HSE06, with a core hole and no reference predicts that Ruddlesden-Popper barium orthostannate has a mean EB(O 1s) from core-hole HSE06 of 526.15 eV.
HSE06, with a core hole and no reference predicts that Sr2CeO4 in Pbam has a mean EB(O 1s) from core-hole HSE06 of 525.86 eV.
HSE06, with a core hole and no reference predicts that Nb₂O₅ (niobium pentoxide) in #5 has a mean EB(O 1s) from core-hole HSE06 of 526.90 eV.
HSE06, with a core hole and no reference gives Sr₂SnO₄ (strontium orthostannate) in #64 a mean EB(O 1s) from core-hole HSE06 of 526.24 eV.